First-principles data

GaZn3Y2La2 in R3m, #160; PET-OMat-S (machine-learned potential); Voigt–Reuss–Hill shear modulus: 26.53 GPa; modulus of elasticity (Hill average): 67.61 GPa; frequency of the highest optical mode at Γ in the computed cell: 131.9 cm-1; formation energy referenced to the R-3m phases of La4Zn3Ga and Y4Zn3Ga: 18.06 meV/atom; VRH Poisson's ratio: 0.274; isotropic aggregate VP: 3.770 km s⁻¹
Sc2FeS4 in I41/amd, neutral Cu interstitial, 28-atom cell, from the pure elements; PET-OMat-S (machine-learned potential); ΔEf: 0.56 eV
Ca4OCl6 in P63mc, #186, N atom occupying an O lattice site (N_O), 1 in 4; r²SCAN; unit cell dimension a: 9.066 angstrom; cell parameter along the c axis: 6.869 angstrom; average distance from the dopant site to its 4 nearest neighbors: 2.295 angstrom; volumetric strain based on volume per atom: 0.526 %
Zn2Mg2Ca3, slab cut parallel to the (100) plane, about 11 Å thick (on the ordered crystal's own axes), with Al for the outermost Mg; HISS; calculated band gap: 0.00 eV
BiZnCu in F-43m, #216, (110) facet, 8.7 Å film; HSE; near-Fermi-level density of states (DOS, window half-width ≈ 0.2 eV): 0.102 states/eV per atom
Pt2SnSb3 in Pm, neutral Pt vacancy (next to 5 Sb and 1 Sn), 24-atom cell; DFT-LDA; near-Fermi-level density of states (DOS, window half-width ≈ 0.4 eV): 0.391 states/eV per atom
GaAl3Cu2Pt8La2 in Pm, #6; r²SCAN; mean atomic volume: 17.4 A^3/atom
BaLa2Co in R-3m, (11-20) surface, 8.1 Å film; r²SCAN; γ_surf: 0.69 J/m2
Sc2Pd5PtSi in Cm; r²SCAN; mean Sc–neighbor distance (15 nearest neighbors): 3.104 angstrom
Au4HfSc in P4/mmm, #123; PET-OMAD-S (machine-learned potential); heat of formation: -0.74 eV/atom
Ta2W5 in R-3m; HSE; calculated band gap: 0.00 eV
ZrHfS2Te2 in P2/m, #10; r²SCAN+rVV10; mean atomic volume: 27.0 A^3/atom
Pt3Zr2S5Se5 in P3m1, #156, neutral Se interstitial (Se_i), 45-atom cell, from the pure elements; rVV10; ΔEf: 1.67 eV
AuZr8 in I4/mmm, #139, (001) facet, 6.3 Å film; HSEsol; E_vac − EF: 3.78 eV
Rh2NbCa in P4/mmm, #123, (110) facet, 4.4 Å film; rev-vdW-DF2; near-Fermi-level density of states (DOS, window half-width ≈ 0.2 eV): 0.861 states/eV per atom
PtIr3Zr2Si4 in C222, #21; HSE12s; near-Fermi-level density of states (DOS, window half-width ≈ 0.4 eV): 0.279 states/eV per atom
CaBa4F10 in I4/m, #87, (100) facet, 9.5 Å film; HSE; E_vac − E_CBM: 1.07 eV
Co2AgCu in R3m, (11-20) surface, 6.5 Å film; r²SCAN+rVV10; magnetization M: 0.96 μ_B/atom
MoVGe4 in Cmme, #67; r²SCAN; ΘD (elastic): 533.1 K
ZrTi2H4 in Fd-3m, W substituting for Ti, 1 in 16; HSE (remark: doubtful: it includes the strain energy of another functional's geometry); substitutional energy: 1.25 eV
In2Cu2Pd2TiZr in P-4m2, #115, Cd atom occupying an In lattice site (Cd_In) (14-fold site), 1 in 8; r²SCAN; substitutional energy: 0.61 eV
InGa3Se2S2 in Cm, #8; rev-vdW-DF2; mean atomic volume: 24.6 A^3/atom
AuNaC2 in P4/mmm, #123, (110) facet, 7.9 Å film; PBEsol+D3; IP: 5.52 eV
Al2In2P3As in P3m1, #156, (11-20) facet, 6.1 Å film; HSE; IP: 5.99 eV
Au3La in P63/mmc, #194; PET-OMat-S (machine-learned potential); Voigt–Reuss–Hill shear modulus: 20.12 GPa; modulus of elasticity (Hill average): 55.77 GPa; elastic stiffness coefficient c11: 89.70 GPa; elastic stiffness coefficient c12: 68.03 GPa; elastic stiffness coefficient c13: 75.17 GPa; elastic stiffness coefficient c33: 143.4 GPa
Sc4IrCu2In in R-3m; GGA-PBEsol; elastic stiffness coefficient c33: 197.9 GPa; elastic stiffness coefficient c44: 38.71 GPa; VRH Poisson's ratio: 0.320; isotropic aggregate VP: 4.772 km s⁻¹; transverse sound velocity vt of the polycrystalline aggregate: 2.453 km s⁻¹; ΘD (elastic): 313.4 K
BiIn6Sb2Se3 in C2/m, #12; HSE; heat of formation: -0.27 eV/atom
TiZrHf2N2 in Amm2, #38, (010) facet, 7.5 Å film; HSE; calculated band gap: 0.00 eV
Al2PdPtCa in P4/nmm, #129, neutral Ca vacancy (V_Ca), 40-atom cell, from the pure elements; GGA-PBEsol; ΔEf: 3.23 eV
In8Al4P6SbAs5 in Cm; PET-OMat-S (machine-learned potential); formation energy referenced to the P3m1 phases of In4Al2P3As3 and In4Al2P3Sb3: 4.069 meV/atom
Ga3Al3Cu2Fe4 in I4/mmm, #139; GGA-PBEsol; crystal density: 7.324 g/cm^3; average nearest-neighbor distance: 2.469 angstrom; unit cell dimension a: 4.129 angstrom; cell parameter along the c axis: 17.03 angstrom; mean Al–neighbor distance (14 nearest neighbors): 2.673 angstrom; mean Ga–neighbor distance (14 nearest neighbors): 2.672 angstrom
Hf2AsP in P63/mmc, #194; PET-MAD-S 1.6 (machine-learned potential); elastic stiffness coefficient c44: 127.4 GPa; VRH Poisson's ratio: 0.256; isotropic aggregate VP: 4.905 km s⁻¹; transverse sound velocity vt of the polycrystalline aggregate: 2.810 km s⁻¹; ΘD (elastic): 350.4 K